| crystal | space group | method | remark | E_f [eV atom⁻¹] |
|---|---|---|---|---|
| TiNbSn2As2 | P4mm | rev-vdW-DF2 | doubtful: it includes the strain energy of another functional's geometry | -0.21 |